Computed values

HSE06 predicts that ordered Zr0.75Ti0.25S2 (R-3m, rhombohedral) has a heat of formation of -1.66 eV/atom.